Relaxed structures from a DFT study of interstitial H near the interface of Al2O3 on In0.5Ga0.5As(110)

They can include metastable forms and reference structures, such as a clean host or a free molecule. Learned potentials proposed many of the starting structures, and made any amorphous part.

A periodic cell (Al120As108Ga60H9In48O180, charge -1), relaxed in HSE06:
525
Lattice="11.849 12.4576 0 -11.849 12.4576 0 0.4713 -0.3127 30.4117" pbc="T T T"
As 1.632 4.104 0.186
As -4.507 8.302 0.202
As 7.337 8.298 0.226
Ga 3.664 10.613 0.2
As 1.714 16.784 0.229
As 1.649 20.771 0.222
As -10.226 12.462 0.341
As -4.058 16.632 0.44
As 7.775 16.609 0.431
Ga 3.156 6.061 0.518
As 2.041 8.312 0.536
Ga -2.967 6.476 0.625
As 1.829 12.698 0.57
Ga 3.154 18.796 0.553
Ga -2.893 10.045 0.718
Ga 8.934 10.06 0.725
Ga -2.795 14.416 0.669
Ga 9.043 14.377 0.66
Ga -2.97 18.946 0.679
Ga -9.118 10.358 0.897
As -4.087 12.307 0.856
As 7.717 12.295 0.855
Ga -9.103 14.552 0.926
Ga 2.837 14.843 1.047
H -3.25 12.314 2.121
H 8.548 12.317 2.126
In 0.21 4.159 2.39
In 0.229 16.647 2.401
As -1.416 6.239 2.543
In 0.313 8.243 2.493
In -5.757 8.253 2.508
In 6.043 8.307 2.538
In -11.693 12.385 2.521
In 0.15 12.47 2.547
In -5.719 16.644 2.534
In 0.272 20.714 2.455
As -1.372 2.057 2.641
As 4.478 6.188 2.62
As -1.349 10.287 2.614
In 6.157 16.663 2.554
As -1.418 18.698 2.579
As 4.482 18.668 2.642
As -7.424 10.287 2.663
As 4.33 10.263 2.718
In -5.983 12.419 2.727
As -7.374 14.59 2.654
As -1.393 14.569 2.667
As 4.547 14.608 2.744
As -1.408 22.726 2.653
In 5.827 12.335 2.777
As 1.691 4.117 4.6
Ga -2.785 6.202 4.641
As 7.639 8.245 4.632
As -4.182 8.267 4.612
As -10.128 12.401 4.647
As 1.7 16.584 4.618
As 1.739 20.683 4.637
Ga 3.129 6.15 4.677
As 1.752 8.222 4.679
Ga -8.778 10.312 4.735
Ga -2.807 10.331 4.652
Ga 8.996 10.319 4.685
As -4.224 12.41 4.691
As 1.747 12.401 4.651
As 7.618 12.412 4.713
Ga -8.784 14.509 4.714
Ga -2.852 14.506 4.693
Ga 9.015 14.478 4.68
As -4.191 16.582 4.66
As 7.696 16.582 4.661
Ga 3.134 18.619 4.692
Ga -2.81 18.657 4.666
Ga 3.118 10.3 4.806
Ga 3.076 14.517 4.751
In 0.118 4.085 6.694
As -1.468 6.163 6.738
In -5.779 8.231 6.702
In 0.123 8.231 6.708
In 6.054 8.23 6.726
As -1.455 10.326 6.721
In -11.722 12.391 6.723
In 0.144 12.401 6.715
In -5.794 16.547 6.74
In 0.116 16.538 6.704
In 6.071 16.538 6.73
As -1.47 18.614 6.745
In 0.116 20.69 6.686
As -1.469 22.774 6.73
As -1.469 2.003 6.752
As 4.459 6.153 6.754
As -7.378 10.309 6.768
In -5.796 12.397 6.789
In 6.053 12.394 6.815
As -7.4 14.472 6.772
As -1.474 14.459 6.756
As 4.456 14.474 6.805
As 4.475 18.61 6.755
As 4.472 10.312 6.857
As 1.685 4.065 8.799
Ga -2.837 6.135 8.81
Ga 3.061 6.139 8.79
As -4.195 8.218 8.789
As 1.701 8.221 8.794
As 7.652 8.212 8.804
Ga -8.773 10.286 8.817
Ga -2.835 10.301 8.779
Ga 9.012 10.295 8.794
As -10.143 12.365 8.811
As 1.703 12.368 8.823
Ga -2.832 14.443 8.84
Ga 9.022 14.441 8.838
Ga -8.792 14.452 8.833
As -4.203 16.513 8.823
As 1.687 16.52 8.807
As 7.65 16.511 8.821
Ga -2.837 18.593 8.821
Ga 3.068 18.59 8.788
As 1.702 20.672 8.768
Ga 3.079 10.29 8.879
As -4.208 12.375 8.86
As 7.649 12.375 8.877
Ga 3.059 14.45 8.855
As 4.462 6.112 10.818
As 4.463 18.567 10.819
In 0.113 20.661 10.849
As -1.488 1.963 10.932
In 0.112 4.034 10.904
As -1.481 6.116 10.894
In -5.804 8.186 10.858
In 0.107 8.207 10.862
In 6.047 8.185 10.874
As -7.383 10.269 10.863
As -1.499 10.284 10.851
As 4.473 10.269 10.911
In 11.972 12.35 10.9
In -5.83 12.371 10.923
In 0.118 12.352 10.905
In 6.026 12.369 10.939
As -7.43 14.428 10.908
As -1.496 14.421 10.937
As 4.422 14.424 10.925
In -5.816 16.481 10.889
In 0.113 16.487 10.911
In 6.033 16.478 10.883
As -1.478 18.57 10.9
As -1.492 22.738 10.858
Ga -2.963 10.294 12.849
Ga -2.91 6.066 12.928
Ga 3.108 6.103 12.864
As 1.745 8.184 12.9
Ga 8.894 10.291 12.859
Ga -2.906 18.521 12.937
Ga 3.108 18.554 12.865
As 1.748 20.637 12.888
As 1.751 4.03 12.956
As -4.255 8.159 12.959
As 7.602 8.156 12.971
Ga -8.699 10.246 12.951
Ga 3.153 10.247 12.985
As -10.093 12.304 12.96
As 1.753 12.3 12.967
As -4.318 12.36 13.047
Ga -8.748 14.4 13.02
Ga -2.89 14.392 13.012
Ga 3.102 14.392 13.031
Ga 8.965 14.391 13.005
As -4.282 16.465 13.008
As 1.751 16.48 12.964
As 7.571 16.464 12.998
As 7.541 12.359 13.059
In -0.037 8.166 14.804
As -1.587 10.227 14.834
In -0.024 20.617 14.803
As -1.571 22.681 14.839
In 0.031 12.254 14.925
In 11.885 12.257 14.922
As -1.377 1.952 14.994
In 0.177 4.022 15.037
As -1.506 6.029 14.952
As 4.371 6.09 14.972
As -7.34 10.258 15.043
As -1.385 14.404 15.006
In 0.179 16.468 15.048
As -1.494 18.48 14.957
As 4.369 18.544 14.974
In -5.842 8.125 15.058
In 6.018 8.122 15.073
As 4.522 10.256 15.067
As -7.397 14.392 15.149
In -5.851 16.48 15.138
In 5.998 16.477 15.121
As 4.46 14.387 15.154
In -5.668 12.363 15.354
In 6.196 12.362 15.37
Ga 2.555 6.321 16.643
Ga 2.562 18.776 16.656
Ga -9.074 9.932 16.763
Ga 2.771 9.93 16.764
Ga -2.912 10.231 16.908
Ga 8.965 10.233 16.918
Ga -2.858 5.992 17.021
As -10.16 12.213 16.963
As 1.7 12.216 16.95
Ga -9.026 14.405 17.018
Ga 2.836 14.404 17.023
As -3.939 16.245 16.984
As 7.901 16.255 16.975
Ga -2.838 18.437 17.031
As 1.08 8.19 17.067
As 1.089 20.647 17.07
As -4.271 8.044 17.175
As 7.612 8.039 17.175
As 1.479 4.143 17.312
Ga -2.255 14.174 17.325
Ga 9.585 14.212 17.306
As 1.485 16.597 17.323
As -4.037 12.389 17.433
As 7.84 12.394 17.441
O 3.551 6.647 18.233
H -8.346 9.495 18.206
H 3.491 9.487 18.208
O -1.496 9.989 18.266
H -4.718 16.348 18.28
H 7.111 16.344 18.263
O 3.554 19.105 18.253
O -1.473 22.452 18.283
O -1.085 2.827 18.463
O -1.094 15.28 18.469
O -1.898 5.542 18.835
O -1.88 17.992 18.848
O -8.445 13.923 18.904
O 3.416 13.919 18.9
O -1.34 12.94 18.976
O 10.506 12.944 19.013
Al -0.53 4.442 19.09
O -6.877 16.559 19.099
O 4.976 16.563 19.12
Al -0.522 16.882 19.095
Al -0.835 11.341 19.182
Al 11.024 11.351 19.2
Al -9.73 12.604 19.312
Al 2.122 12.599 19.303
Al 3.816 5.362 19.379
Al 3.865 7.989 19.352
Al 3.813 17.816 19.398
Al 3.862 20.442 19.376
O 5.28 9.078 19.539
Al -4.794 8.47 19.623
Al 7.084 8.466 19.606
O -6.593 9.088 19.586
Al -2.103 9.118 19.704
O -3.782 9.896 19.676
O 8.091 9.896 19.684
O 0.817 11.193 19.735
Al -2.073 21.584 19.727
O -3.085 7.678 19.842
O 0.821 23.652 19.767
Al -0.677 14.279 19.946
O -3.036 20.137 19.857
Al -0.684 1.833 19.955
Al -7.836 15.195 19.971
Al 4.016 15.186 19.98
O -5.559 11.603 20.079
O 6.3 11.613 20.063
O 2.789 4.149 20.204
Al -2.86 6.049 20.234
O -8.599 11.269 20.209
O 3.255 11.251 20.179
O 1.115 13.849 20.24
O 2.795 16.599 20.219
O 1.111 1.382 20.266
O 2.284 8.365 20.267
Al 4.922 10.616 20.343
Al -5.61 16.512 20.348
Al -2.836 18.503 20.252
O 2.296 20.831 20.295
O 0.68 5.716 20.363
O 4.563 6.633 20.383
Al -6.942 10.629 20.384
O -5.918 14.794 20.404
O 5.933 14.795 20.415
Al 6.231 16.514 20.378
O 0.712 18.176 20.402
O 4.551 19.086 20.413
O -4.507 5.412 20.505
Al 1.921 10.101 20.507
O -4.491 17.864 20.498
Al 1.929 22.561 20.525
O -0.594 8.535 20.643
O -0.911 3.62 20.733
O -1.762 10.764 20.73
Al -3.739 11.229 20.747
Al 8.119 11.239 20.745
O -0.882 16.073 20.74
O -0.536 21.02 20.667
Al 0.787 7.418 20.843
O 10.11 10.766 20.752
Al -5.528 13.173 20.762
Al 6.318 13.173 20.77
Al 0.814 19.868 20.874
O -3.797 13.017 21.1
O 8.054 13.027 21.101
O -5.111 7.972 21.4
O 6.767 7.958 21.371
Al 1.647 4.659 21.454
Al 5.912 6.382 21.522
Al 1.67 17.103 21.486
Al -5.949 6.385 21.556
O -1.194 13.661 21.651
O 10.666 13.679 21.679
O -8.302 14.635 21.651
O 3.547 14.626 21.655
Al 1.858 1.825 21.788
O -2.031 5.953 21.847
Al 1.853 14.277 21.779
O -6.45 17.027 21.832
Al -0.663 9.957 21.942
O 5.412 17.029 21.872
O -1.998 18.398 21.867
Al -0.627 22.427 21.96
O 1.166 9.926 22.089
O -6.844 10.206 22.137
O 5.062 10.173 22.076
O -6.61 12.893 22.072
O 5.226 12.891 22.069
O 1.235 22.43 22.146
Al -1.648 4.229 22.227
Al -2.833 13.892 22.228
Al 9.011 13.907 22.229
Al -1.605 16.667 22.248
O -4.074 10.513 22.386
O 7.807 10.527 22.382
O 1.147 3.245 22.502
Al 6.536 9.268 22.519
O 1.164 15.693 22.523
Al -5.359 9.269 22.556
O -3.091 15.623 22.603
O 8.738 15.634 22.612
O 2.611 5.498 22.659
O 0.563 7.088 22.658
O 2.637 17.934 22.699
O 0.594 19.553 22.695
O 1.381 12.991 22.887
Al -1.215 7.18 22.964
Al -0.383 12.897 23.021
Al 11.466 12.911 23.049
O -10.433 13.004 22.956
Al 4.812 14.448 22.989
Al -7.034 14.457 22.977
Al -1.189 19.627 22.991
O 5.167 6.636 23.087
O 5.181 19.094 23.137
O -1.417 8.904 23.168
O -0.818 11.263 23.247
Al 4.764 11.593 23.191
O -1.385 21.358 23.174
Al 4.298 5.074 23.271
O 11.082 11.265 23.277
Al -7.074 11.636 23.253
Al 4.326 17.514 23.325
O -0.723 4.405 23.697
Al 1.997 9.773 23.655
O 3.115 11.12 23.715
O -2.921 12.927 23.708
O 8.955 12.93 23.7
O -0.693 16.826 23.733
Al 1.991 22.143 23.714
O 2.886 8.258 23.798
O 2.905 20.66 23.841
Al 1.955 6.683 23.867
Al -3.871 11.408 23.937
Al 7.961 11.428 23.948
O -5.403 14.457 23.873
O 6.446 14.454 23.866
Al 1.979 19.098 23.901
O -7.576 15.917 24
O 4.247 15.894 24.02
O 6.197 8.717 24.129
O -8.626 10.924 24.134
O -7.76 13.225 24.145
Al -4.243 15.781 24.094
Al 7.576 15.787 24.118
O -5.67 8.744 24.184
O -5.57 11.723 24.192
O 6.252 11.677 24.167
O 4.156 13.265 24.232
Al 0.464 3.028 24.273
Al 4.523 7.699 24.308
O -0.695 14.027 24.332
Al 0.515 15.391 24.312
O -0.669 1.59 24.361
Al 2.405 12.778 24.371
Al 4.546 20.127 24.396
Al -9.5 13.059 24.479
O -1.731 6.729 24.581
Al -1.085 10.078 24.572
O -4.918 17.233 24.625
O -1.692 19.17 24.606
Al -1.096 22.527 24.577
O 6.898 17.232 24.676
O 3.584 6.067 24.835
O 2.065 2.276 24.946
O 0.723 9.741 24.852
O -2.937 10.309 24.94
O 8.921 10.333 24.921
O 2.05 14.528 24.933
O 3.621 18.498 24.893
O 0.724 22.167 24.906
Al -0.621 5.365 25.229
Al 5.921 13.111 25.244
Al -2.327 13.771 25.218
Al 9.497 13.778 25.213
O 0.903 6.409 25.339
Al -5.829 13.17 25.26
O -3.034 15.402 25.343
Al -0.582 17.775 25.252
O 8.804 15.408 25.355
O 0.928 18.849 25.381
Al 3.643 15.152 25.502
Al -8.148 15.3 25.544
O 0.225 3.864 25.83
Al 6.558 8.477 25.841
Al -5.271 8.536 25.905
O 1.853 12.006 25.858
O 7.688 12.934 25.918
O 0.282 16.266 25.865
O 4.815 8.174 26.017
Al -8.521 11.059 25.971
O -9.797 12.286 26.026
O -4.125 12.968 25.964
O -4.31 7.034 26.096
Al -2.556 7.081 26.117
O -7.007 8.202 26.106
O -4.302 19.464 26.055
Al -2.552 19.489 26.129
O -0.992 10.56 26.333
O -6.917 11.508 26.298
O 4.903 11.566 26.285
O -6.842 14.298 26.316
Al -5.007 17.78 26.257
Al 6.835 17.799 26.308
O 4.992 14.275 26.373
O -1.044 22.786 26.359
Al 0.808 10.562 26.534
Al 3.768 5.675 26.569
Al 3.777 18.045 26.611
O 2.985 4.041 26.693
O -1.661 5.681 26.727
Al 9.023 10.109 26.733
Al -2.818 10.188 26.748
O 2.992 16.412 26.684
O -1.629 18.107 26.738
O 7.185 9.816 26.802
Al 3.261 11.508 26.812
O 2.538 22.191 26.82
Al 0.677 22.421 26.763
O -4.684 9.873 26.892
O -1.736 13.939 26.866
O 10.042 13.878 26.879
O 5.352 5.47 27.014
O 2.492 9.911 27.03
Al 1.158 6.838 27.094
Al -2.874 15.541 27.143
O 5.358 17.936 27.101
Al 1.195 19.291 27.124
Al 1.317 3.694 27.206
O -2.346 8.469 27.183
Al 8.943 15.537 27.161
O -2.377 20.838 27.246
Al 3.702 8.639 27.341
Al 1.342 16.147 27.277
O 2.885 7.031 27.351
O 2.913 19.426 27.405
Al 5.86 10.742 27.549
O -4.141 16.784 27.468
O 7.677 16.766 27.504
Al 3.759 21.03 27.493
O 0.32 20.749 27.577
O 0.284 8.175 27.662
Al -6.079 10.759 27.664
Al -3.949 12.836 27.726
Al 7.949 12.821 27.67
O 0.922 2.006 27.793
Al -10.102 12.814 27.795
O 0.745 5.27 27.924
O 9.078 11.47 27.938
O 0.751 17.749 27.945
O -2.778 11.522 27.977
O 0.506 23.942 27.953
O 0.51 11.691 28.113
O 3.318 12.808 28.055
Al 4.971 13.614 28.056
Al -6.906 13.695 28.062
O 0.965 14.554 28.071
Al -0.787 1.886 28.226
O -8.475 13.042 28.238
O -1.474 3.537 28.288
Al -0.995 5.246 28.312
O 4.818 9.577 28.253
O 6.31 12.323 28.256
O -5.579 12.364 28.289
Al -0.789 14.371 28.254
O -3.8 14.478 28.273
O 8.002 14.456 28.261
O -1.479 16.012 28.323
Al -0.989 17.699 28.339
O -7.08 9.59 28.443
Al -1.178 8.284 28.568
Al -1.18 20.733 28.599
Al 1.652 12.967 28.745
Al -1.155 11.531 28.805
Al 10.721 11.5 28.763
Al -4.904 15.8 28.846
Al 6.888 15.751 28.86
O -6.42 15.047 29
O 5.373 14.952 29.051
O -1.41 6.617 29.331
O -1.345 19.093 29.334
O -1.289 9.843 29.468
O -1.183 13.235 29.53
O 10.678 13.186 29.478
O -1.275 22.29 29.47
H 4.695 5.739 29.774
H 1.542 7.856 29.79
H 4.711 18.487 29.823
